Computed values

compound, symmetry, method, average Bader charge of Na [e], average Bader charge of H [e], average Bader charge of C [e], average Bader charge of P [e], average Bader charge of O [e]
monoclinic CH₅NaO₆P₂, P2₁/c, r2SCAN+rVV10, 0.90, 0.44, -1.37, 3.68, -1.52